According to DFT (r2SCAN), P substituting for Ge (P_Ge) in Ni2GeO4 (Fd-3m, No. 227) (1 of 8 replaced) has a cell parameter a of 8.211 Å, a mean dopant-site bond length (CN = 4) of 1.560 Å and a volume change per atom of -0.390 %.
According to DFT (r2SCAN), Sr2NiRu3Ge4 (C222, No. 21) has an enthalpy of formation of -0.6 eV per atom.
At the hybrid DFT (HSE06) level, Y2Au2Bi (101) (P4/mbm, No. 127) (10.3 Å thick) shows a calculated band gap Eg of 0.0 eV.
At the AM05 level, As substituting for N (As_N) (site 3 of 7) in Sc4In3N7 (Imm2, No. 44) (1 of 14 replaced) (remark: doubtful: it includes the strain energy of another functional's geometry) shows a substitution energy of 3.4 eV.
At the DFT (r2SCAN) level, Y2SnC (11-20) (P63/mmc, No. 194) (9.0 Å thick) shows a γ_surf of 1.3 J/m^2.
According to DFT (LDA), RbAlSbH (11-20) (R3m, No. 160) (8.7 Å thick) has an EA of 2.7 eV.
According to hybrid DFT (HSE06), ScRh4Ga3 (10-10) (R-3m, No. 166) (3.7 Å thick) has a calculated band gap Eg of 0.0 eV.
At the TM level, YRhNiB2C (100) (I-4m2, No. 119) (3.6 Å thick) shows a work function Φ of 4.1 eV.
At the HISS level, neutral Si on the Nb site (Si_Nb) in NbWGeSi3 (P4mm, No. 99) (24 atoms/cell) shows a density of states N(E) averaged over approximately EF ± 0.4 eV of 0.221 states/eV per atom.
At the hybrid DFT (HSE06) level, a neutral Ru vacancy (V_Ru) (11-fold site) in ScRu6P4 (P-6m2, No. 187) (33-atom supercell, elemental reference states) (remark: doubtful: it includes the strain energy of another functional's geometry) shows a formation energy of 2.1 eV.
At the DFT (r2SCAN) level, a neutral O vacancy (V_O) (next to 1 Fe and 1 Mn) in Sr2MnFeO6 (P4/mmm, No. 123) (40-atom supercell, elemental reference states) shows a formation energy of 1.4 eV.
At the HSE06+D3 level, Si3GeS4Se4 (P1) shows a formation energy referenced to the P21/c phases of SiSSe and GeSSe of -0.064 meV/atom.
According to DFT (r2SCAN), BaCu (R-3m, No. 166) has a density of states N(E) averaged over approximately EF ± 0.4 eV of 0.768 states/eV per atom.
At the BLYP level, Fe substituting for Co (Fe_Co) in Y5Co2Pt (Fmmm, No. 69) (1 of 8 replaced) (remark: doubtful: it includes the strain energy of another functional's geometry) shows a substitution energy of 0.6 eV.
According to PBEsol+D3, ordered K0.5Na1.5O (Imma, No. 74) (remark: doubtful: it includes the strain energy of another functional's geometry) has a formation energy referenced to the P42/mnm phases of K2O and Na2O of 20.94 meV/atom.
According to r2SCANh, K2CuAuCl2Br4 (I4/mmm, No. 139) has a calculated band gap Eg of 0.8 eV.
At the DFT (r2SCAN) level, BaRuPF (100) (P4/nmm, No. 129) (10.2 Å thick) shows a work function Φ of 3.2 eV.
At the PET-OMat-S (machine-learned potential) level, Ta4Nb (I4/m) shows a V/N of 18 A^3/atom.
According to DFT-PBEsol, a neutral Ag vacancy (V_Ag) (site 2 of 3) in Ag3Te (C2/m, No. 12) (32 atoms/cell) has an average outward breathing displacement of the defect's nearest neighbours of -0.023 Å and a maximum host-atom displacement of 0.142 Å.
According to r2SCAN+D3(BJ), Mo2VSe5Te (Cm, No. 8) has an enthalpy of formation of -0.7 eV per atom.
At the hybrid DFT (HSE06) level, Ti3AuAl2 (110) (P4/mmm, No. 123) (8.0 Å thick) shows a work function Φ of 4.2 eV.
According to hybrid DFT (HSE06), Au substituting for Mo (Au_Mo) in Mo2GaC MAX phase (P63/mmc, No. 194) (1 of 16 replaced) has a density of states N(E) averaged over approximately EF ± 0.4 eV of 0.390 states/eV per atom.
According to DFT (r2SCAN), a neutral F interstitial in MgHgZnSe3 (P3m1) (24-atom cell) has a maximum host-atom displacement of 0.494 Å.
At the hybrid DFT (HSE06) level, a neutral native Se interstitial (Se_i) in MgIn5Se8 (I-4m2, No. 119) (28-atom supercell, elemental reference states) (remark: doubtful: it includes the strain energy of another functional's geometry) shows a formation energy of 0.9 eV.
According to MACE-MPA-0 (machine-learned potential), HfTi2Se (010) (Cmcm, No. 63) (14.6 Å thick) has a γ_surf of 1.6 J/m^2.
According to DFT (r2SCAN), a neutral V-on-In antisite in NbV4In (F-43m) (24-atom cell) has a density of states N(E) averaged over approximately EF ± 0.4 eV of 1.108 states/eV per atom.
At the PET-OMat-S (machine-learned potential) level, half-Heusler ScNiSb (110) (6.4 Å thick) shows a γ_surf of 1.3 J/m^2.
At the hybrid DFT (HSE06) level, BaMgSnAs2 (100) (Cmc21, No. 36) (6.8 Å thick) (remark: doubtful: it includes the strain energy of another functional's geometry) shows a γ_surf of 0.6 J/m^2.
At the DFT (r2SCAN) level, Pd substituting for Rh (Pd_Rh) (4-fold site) in YRh6Si4 (P-6m2, No. 187) (1 of 18 replaced) shows a substitution energy of 0.2 eV.
At the hybrid DFT (HSE06) level, Sb substituting for Te (Sb_Te) in ordered Mg0.5Cd0.5S0.75Te0.25 (P3m1, No. 156) (1 of 4 replaced) shows a substitution energy of 1.6 eV.
At the rVV10 level, a sheet of MgMn2O8 (P-3m1, No. 164) (2 ML) shows an E_vac − E_VBM of 8.5 eV.
According to DFT (r2SCAN), Sc15Mo3N16F2 (C2, No. 5) (middle dopant–dopant configuration) has a minimum F–F separation of 4.417 Å.